Computed values

Compound & Symmetry & Case & Theory & Remark & ²⁹Si principal hyperfine coupling constant (smallest in magnitude) [MHz] & Middle principal silicon-29 HFC value by magnitude [MHz] & ²⁹Si principal hyperfine coupling constant of largest magnitude [MHz] \\
\hline
diamond cubic Si & Fd-3m, no. 227 & interstitial C, charge -1, spin 1/2, about Cs symmetry, nucleus: Si with 4 Si at 2.36 to 2.44 Å, 5.72 Å from the atom with the most spin & HSE & the isotropic part lacks core polarization & -70.0 & -70.4 & -81.7 \\